{"formula": "LaPtGe3", "sg": "P2/m", "xc": "r²SCAN", "V/N [Å³ per atom]": 21.0}
{"formula": "C16H16N2", "sg": "Cc, no. 9", "xc": "r²SCAN+rVV10", "V/N [Å³ per atom]": 8.8}